First-principles data

[PBEsol] double perovskite IrCeSr2O6(010) slab, 5.8 Å thick film: largest spin moment on one atom = 0.384 μB
[HSE06] tetragonal VGeO4(110) slab in I41md, no. 109, 8.9 Å thick film: net magnetic moment = 0.2 μB/atom